formula  symmetry  theory  theoretical band gap Eg [eV]
Zn6S2Te3Se  Cm  DFT-HSE06  1.38